## trigonal NaCuBrI (P3m1, #156)
PET-OMat-S (machine-learned potential) results
remark: without LO-TO splitting
highest zone-center phonon frequency: 178 cm-1